DFT results

Nb₂Mg₂AgO₈ in P1̄, triclinic by DFT (r2SCAN) => energy above the ground-state hull 69 meV atom⁻¹, E_coh 5.71 eV atom⁻¹, crystal density 5.04 g/cc
Zn₂CaK₂Se₄ in C2/m, monoclinic by r2SCAN+rVV10 => energy above the ground-state hull 4 meV atom⁻¹, E_coh 3.41 eV atom⁻¹, crystal density 3.98 g/cc
NiCuSbSe₃ in P2₁2₁2₁, orthorhombic by DFT (r2SCAN) => energy above the ground-state hull 18 meV atom⁻¹, E_coh 3.39 eV atom⁻¹, crystal density 6.19 g/cc, formation energy E_f calculated with spin–orbit coupling (SOC) -0.273 eV atom⁻¹
ZnLi₃NaTeO₆ in C2, monoclinic by DFT (r2SCAN) => energy above the ground-state hull 6 meV atom⁻¹, E_coh 4.04 eV atom⁻¹, crystal density 4.63 g/cc, formation energy E_f calculated with spin–orbit coupling (SOC) -1.816 eV atom⁻¹